Simulation summary

We ran PBEsol on cubic FeNaCs2Br6 [Fm-3m, No. 225] (remark: not the ground state) and found that its polycrystalline shear modulus in the Voigt-Reuss-Hill approximation is 9.99 GPa, its isotropic Young's modulus in the Voigt–Reuss–Hill (VRH) scheme is 25.60 GPa, its elastic modulus C44 is 8.53 GPa, its maximum atom-resolved spin moment is 3.770 Bohr magnetons, its isotropic Poisson ratio (VRH) is 0.281 and its longitudinal wave velocity of the polycrystalline aggregate is 2.755 km/s.
We ran RPA@PBEsol on trigonal AuRh2 [P-3m1, No. 164] (remark: doubtful: it includes the strain energy of another functional's geometry) and found that its formation energy per atom is 0.13 eV/atom.